| Formula | Space group | Method | Remark | Result |
|---|---|---|---|---|
| hexagonal Ti4AuSiC2 | P-6m2 | r²SCAN | - | mean imaginary dielectric constant ε₂ due to interband transitions at wavelengths of 800 to 2500 nm 43 |
| triclinic C16H8Cl3Cu2N4S4Se4 | P-1 | r²SCAN+rVV10 | - | average Bader volume per Cu atom 13.6 Å3; average Bader volume per C atom 10.2 Å3; average Bader volume per N atom 14.1 Å3; average Bader volume per H atom 6.3 Å3; average Bader volume per Se atom 25.8 Å3; average Bader volume per S atom 22.4 Å3 |
| tetragonal Mg2Pd5InSi2 | P4/mbm | r²SCAN | - | energy width ΔE of the hyperbolic window 0.00 eV; mean imaginary dielectric constant ε₂ due to interband transitions at wavelengths of 800 to 2500 nm 41 |
| CoAmO3 | C2/m | HSE06 | - | calculated energy gap 2.45 eV |
| VFeP | Pnma | r²SCAN | - | stiffness matrix element C11 415 GPa; stiffness matrix element C12 154 GPa; stiffness matrix element C13 121 GPa; stiffness matrix element C22 309 GPa; stiffness matrix element C23 164 GPa; stiffness matrix element C33 455 GPa |
| Y2WO6 | P212121 | r²SCAN | - | hole effective mass along the a axis 10 m₀; mh* (∥ c) 19 m₀; effective mass of holes in the b direction 19 m₀ |
| MgPTe3 | R-3 | r²SCAN+rVV10 | - | Mg-site Vzz -0.156 ×10²¹ V/m²; (Vxx − Vyy)/Vzz at the Mg site 0.00; magnitude of the Mg quadrupole coupling constant 0.750 MHz; highest nuclear quadrupole resonance frequency of magnesium 0.225 MHz; P-site Vzz 1.46 ×10²¹ V/m²; (Vxx − Vyy)/Vzz at the P site 0.00 |
| La8NiCu2 | C2/m | r²SCAN | - | volume-specific absorption cross-section σ_abs/V of a small sphere in H₂O (400–700 nm) 17 μm²/μm³; volume-specific absorption cross-section σ_abs/V of a small sphere in H₂O (700–1350 nm) 3.8 μm²/μm³ |
| monoclinic C4H6Cl4Cu4N4 | P21/c | r²SCAN+rVV10 | - | hydrostatic pressure coefficient of the energy gap -6.3 meV/GPa; calculated band gap volume deformation potential 0.20 eV; calculated V(∂Eg^dir/∂V) -0.85 eV; inverse volume compressibility 32.3 GPa |
| hexagonal Sc3MnAl3Ge2 | P-62m | r²SCAN | metallic, and in good metals electrons carry most of the heat | B/G 1.36; longitudinal wave speed cL 6.64 km/s; shear wave velocity 4.05 km/s; average sound velocity 4.47 km/s; Debye temperature (ΘD) 514 K; amorphous limit of the lattice thermal conductivity 1.2 W m⁻¹ K⁻¹ |
| tetragonal tin(IV) sulfide | I-42d | r²SCAN+rVV10 | - | energy spacing of the two uppermost valence bands 0.08 eV |
| orthorhombic SrGaSb | Pnma | r²SCAN+rVV10 | - | total DOS at the Fermi energy calculated with SOC 0.06 per eV per atom |